* the reaction Si3H8* → SiH3SiHSiH3* + H* on Ru/Si-terminated CsCl-type RuSi(110) precovered with 1.2 dmbd per nm², 1.7 nm² cell, dmbd: 2,3-dimethylbutadiene: optB88-vdW//rev-vdW-DF2 (remark: the same calculation in rev-vdW-DF2 missed its lab check on clean surfaces' barriers; a bond is so stretched that an adsorbate may be little more than its pieces; an adsorbed state may be short-lived; the surface itself rearranges) reverse E_a relative to isolated adsorbed products 0.01 eV
* amorphous Al2O3 on amorphous InGaZn4O7, Zn atom (bonded to 4 O at 1.90 to 2.16 Å and 1 Zn at 2.69 Å; 4.4 Å from the defect's centre; 4.4 Å into the amorphous InGaZn4O7 from the interface) at C on O's site with added H (charge +4; spin moment 1 μB; 1.6 Å into the amorphous InGaZn4O7 from the interface) in a stack: r2SCAN ΔSCF on HSE06 geometries (remark: atoms' shifts narrowly missed their lab check; one small model of the interface; the mean of any spin-split line; includes a wider rearrangement of the stack; a lower structure may be missing) Zn 2p core-level shift with respect to the mean binding energy in the interior of a-InGaZn₄O₇ without the defect 1.01 eV